| crystal | space group | case | functional | remark | result |
|---|---|---|---|---|---|
| SnSeTe | P3m1, #156 | (0001)-plane biaxial strain: -1% | LDA | - | density of states within about 0.2 eV of the Fermi level 0.509 states/eV per atom; mean Fermi velocity 6.940 10⁵ m/s |
| Nb2RuNiSi2 | R-3m, #166 | - | vdW-DF-cx | doubtful | density of states within about 0.2 eV of the Fermi level 0.311 states/eV per atom |
| La2PtAuAl6 | Cm | at 2 GPa | PBE | doubtful | density of states within about 0.2 eV of the Fermi level 0.372 states/eV per atom |
| SiSn | P2/c, #13 | - | LAK | - | density of states within about 0.2 eV of the Fermi level 0.391 states/eV per atom; mean Fermi velocity 10.22 10⁵ m/s |
| HfSnSO | P3m1 | - | LDA | - | density of states within about 0.2 eV of the Fermi level 0.663 states/eV per atom; mean Fermi velocity 3.597 10⁵ m/s |
| HfW2CN2 | P3m1, #156 | pressure: 6 GPa | r²SCAN | - | density of states within about 0.2 eV of the Fermi level 0.403 states/eV per atom |
| Cu2CdSnO4 | P-3m1, #164 | (11-20)-plane biaxial strain: +1.6% | PBE | doubtful: the average over energy may be far from the value at the Fermi level itself, and can even change the other way | density of states within about 0.2 eV of the Fermi level 0.626 states/eV per atom |
| ZrWC2 | P-6m2, #187 | - | revPBE | - | density of states within about 0.2 eV of the Fermi level 0.666 states/eV per atom; mean Fermi velocity 2.970 10⁵ m/s |
| body-centered tetragonal In | - | - | r²SCAN | - | density of states within about 0.2 eV of the Fermi level 0.425 states/eV per atom; mean Fermi velocity 15.76 10⁵ m/s |
| Ge7C | P3m1, #156 | (0001)-plane biaxial strain: +0.8% | PBE | doubtful: the k-mesh, or the interpolation on it, may be too coarse | density of states within about 0.2 eV of the Fermi level 0.087 states/eV per atom |
| ZrPtAs2Cl2 | P2/m | at 4.5 GPa | PBE+D3(BJ) | - | density of states within about 0.2 eV of the Fermi level 0.341 states/eV per atom |
| Sc2Ta2Al3 | P6/mmm, #191 | - | PBE | - | density of states within about 0.2 eV of the Fermi level 0.580 states/eV per atom |
| RuPdZnPb | P4mm, #99 | under biaxial strain of +1.6% in the (001) plane, other dimensions fixed | PBE | - | density of states within about 0.2 eV of the Fermi level 0.446 states/eV per atom; mean Fermi velocity 4.582 10⁵ m/s; energy relative to the unstrained cell 7.271 meV/atom; mean in-plane stress, positive in tension 3.917 GPa |
| CoCu3 | R-3m, #166 | (11-20)-plane biaxial strain: -3% | WC | - | density of states within about 0.2 eV of the Fermi level 0.662 states/eV per atom; mean Fermi velocity 4.189 10⁵ m/s; spin polarisation near the Fermi level -48.25 %; largest spin moment on one atom 1.455 μB |
| WC-type MoN | P-6m2 | - | PBE+D3(BJ) | - | density of states within about 0.2 eV of the Fermi level 0.545 states/eV per atom; mean Fermi velocity 6.258 10⁵ m/s; energy relative to the NiAs type structure 92.32 meV/atom |
| L12 LaPd3 | - | - | revPBE | doubtful | density of states within about 0.2 eV of the Fermi level 0.260 states/eV per atom |